Simulation summary

DFT (LDA) predicts that an atomically thin sheet of BiSbTe<sub>3</sub> (in-plane strain: +6%, biaxial) has an ionization energy of 5.63 eV.
HSE06@PBE gives an atomically thin sheet of gallium(II) sulfide an ionization energy of 6.80 eV.